With r2SCAN ΔSCF on r2SCAN+rVV10 geometries, we obtain for a surface Ir atom (bonded to O and 9 Ir, and to C of the adsorbate; 1.0 Å below the adsorbate-free surface's top heavy atom) beside intact adsorbed COS on 0.25 ML O(fcc)/Ir(111)-(2×2) (θ = 0.98 nm⁻²) (remark: its lab check passed, but had no case like this; at best metastable, as a reacted form is lower) an Ir 4f7/2 core-electron binding energy (CEBE) from EF on a scale anchored to one measured line of 60.82 eV, an Ir 4f7/2 relative binding energy (substrate line set to zero) of 0.01 eV, an initial-state term of ΔEB(Ir 4f7/2) relative to the substrate line of -0.17 eV and a final-state contribution to the Ir 4f7/2 core-level shift relative to the substrate peak of 0.18 eV.